crystal  space group  functional  remark  energy of mixing from Na2YScSe4 and Na2YScS4 in the P2/m structure [meV/atom]
Na<sub>2</sub>YScSeS<sub>3</sub>  Pm, No. 6  WC  doubtful: it includes the strain energy of another functional's geometry  1.885